Simulation summary

Crystal	Space group	System	Theory	Remark	Result
AuLa2LiO2S2	P-4m2	-	PBEsol	-	incompressibility 82 GPa
Rh2ScYbTe2	P-4m2	+1% biaxial strain in the (001) plane, other dimensions held	HSE06	4f levels left out	calculated bandgap 0.00 eV